monoclinic HoPmK2Te4 (P2/m, #10) by r²SCAN+rVV10 => hole effective mass along the a axis 0.37 m0, m*h,b 0.37 m0, mh* (⊥ ab plane) 2.1 m0
orthorhombic VMnO4 (Cmcm, #63) by r²SCAN+U => hole eff. mass (c direction) 0.88 m0, hole effective mass along the a axis 2.1 m0, m*h,b 19 m0
TlF (P4/nmm) by r²SCAN+rVV10 => hole eff. mass (ab plane) 2.4 m0, hole eff. mass (c direction) 1.6 m0
tetragonal InPO4 (indium phosphate) (I41/amd, #141) by r2SCAN meta-GGA => hole eff. mass (ab plane) 2.7 m0, hole eff. mass (c direction) 7.8 m0
CsBaPdO3 (C2/m) by r2SCAN meta-GGA => m*h,b 2.4 m0, hole eff. mass (c direction) 5.0 m0
tetragonal CaTlCs2Cl5 (P4/mmm, #123) by r²SCAN+rVV10 => hole eff. mass (ab plane) 1.2 m0, hole eff. mass (c direction) 2.2 m0
Ba6TeS5 (C2/m) by r²SCAN+rVV10 => effective mass of holes at an angle of 8° to [10−1] 0.86 m0, effective mass of holes at an angle of 8° to [101] 1.3 m0, m*h,b 1.3 m0
orthorhombic CoCuCa2N2 (Pmmm, #47) by r2SCAN meta-GGA => m*h,b 0.66 m0, hole effective mass along the a axis 3.0 m0
monoclinic Mg3Na2H8 (C2/m, #12) by r2SCAN meta-GGA => hole effective mass mh* at 4° from [100] 1.2 m0, m*h,b 1.4 m0, hole effective mass at 4° from the normal to the ab plane 4.1 m0
triclinic W3Bi17O34 (P1, #1) by r²SCAN+U => effective mass of holes at an angle of 11° to [1−10] 19 m0, effective mass of holes at an angle of 12° to [110] 40 m0
tetragonal PdCs2Cl2F4 (I4/mmm, #139) by r2SCAN meta-GGA => hole eff. mass (ab plane) 3.9 m0, hole eff. mass (c direction) 3.6 m0
orthorhombic Ga2Cs2As2O7 (Imm2, #44) by r2SCAN meta-GGA => m*h,b 1.4 m0, hole effective mass along the a axis 12 m0
beta-K2SO4-type cesium selenate by r2SCAN meta-GGA => hole effective mass along the a axis 6.1 m0, m*h,b 19 m0
Cs2YNpSe4 (P2/m) by r²SCAN+rVV10 => m*h,b 0.33 m0, hole effective mass along the a axis 18 m0
monoclinic Co2Sr2LiN3 (C2/c, #15) by r2SCAN meta-GGA => effective mass of holes at an angle of 3° to [10−1] 0.61 m0, m*h,b 5.6 m0, hole effective mass along [101] 23 m0
RbCoVSe3 (P21/m) by r2SCAN meta-GGA => m*h,b 1.2 m0, hole effective mass along the a axis 2.9 m0